DFT results

| Formula | System | Theory | Remark | ¹⁷O quadrupolar coupling constant C_Q [MHz] | Asymmetry ηQ of the quadrupole coupling tensor |
|---|---|---|---|---|---|
| a-InGaZnO4 (cooling rate 3 K/ps) | O atom (bonded to 2 In and 1 Ga; 2.92 Å from the defect) at interstitial H (charge -1; as H on metal; nearest metals Ga at 1.6 Å, Zn at 2.0 Å, Ga at 2.7 Å, Ga at 2.8 Å and Zn at 3.0 Å) | r²SCAN | such values missed their lab check; a learned potential made the glass; usually not the lowest form at this charge | 5.28 | 0.32 |